Computed values

Calculations on CrTeSe [P3m1] with r²SCAN+rVV10 yield a ΔE$_f$ of -0.52 eV atom⁻¹.
Calculations on Zn$_2$GeTe$_4$ [I$\bar{4}$, no. 82] with HSE06 hybrid DFT yield a theoretical minimum vertical gap between the valence and conduction bands of 1.18 eV.